Simulation summary

- tetragonal TiAl (110)/cubic InP (110) stack: r2SCAN+rVV10 with HSE06 band edges (remark: this method failed a lab check: a barrier's change between two metals on one substrate) electron injection barrier 0.38 eV, hole injection barrier 1.00 eV